According to DFT (r2SCAN), W2LaB6 (space group Immm) (remark: metallic, and in good metals electrons carry most of the heat) has a B/G of 1.39, a longitudinal sound velocity of 7.07 km/s, a transverse elastic wave velocity vt of 4.28 km/s, an average acoustic velocity of 4.73 km/s, a Debye temperature θD of 639 K and a theoretical minimum κL of 1.8 W/mK.